We ran HSE06-D3(BJ)//r2SCAN+rVV10 with a CCSD(T) cluster correction on the etch step (*O)3Si(OSi(CH3)3) + HF(g) + HF(g) → (*O)3SiF + HF(g) + Si(CH3)3(OH)(g) (HF replacing OSi(CH3)3, with a second HF as the proton's relay) on a-SiO$_{2}$ slab with a trimethylsilyloxy surface density of 2.1/nm² and a surface OH density of 2.1/nm² (at the Si that starts bonded to O at 1.59, O at 1.61, O at 1.65 and O at 1.65 Å, whose 1.59 Å bond breaks, 1.45 nm² cell) (remark: not checked against measurements; one patch of a glass that a learned potential made; one site of one small amorphous model) and found that its co-adsorption energy of both molecules before reaction (negative if bound) is -0.85 eV.